Calculated properties

crystal & symmetry & system & method & result \\
\hline
Ni2Pt & No. 71 & - & vdW-DF-C09 & electronic density of states near the Fermi level (within about 0.2 eV) 1.532 states/eV per atom; mean magnitude of the group velocity on the Fermi surface 2.651 10⁵ m/s; spin polarisation near the Fermi level -68.38 %; largest atomic spin magnetic moment 0.668 μ_B \\
Fe3Co & - & (010) film, about 8 Å thick ({110} on the underlying cubic axes), with Cu for the outermost Co & PBE & electronic density of states near the Fermi level (within about 0.2 eV) 0.867 states/eV per atom; spin polarisation near the Fermi level -44.64 %; largest atomic spin magnetic moment 2.726 μ_B \\
hcp Ni(0001) slab & No. 194 & 10.0 Å thick film & PBE & electronic density of states near the Fermi level (within about 0.2 eV) 1.943 states/eV per atom; spin polarisation near the Fermi level -82.58 %; largest atomic spin magnetic moment 0.694 μ_B \\
MnP-type ZrTe(001) slab & - & 3.5 Å thick film & PBE & electronic density of states near the Fermi level (within about 0.2 eV) 1.814 states/eV per atom \\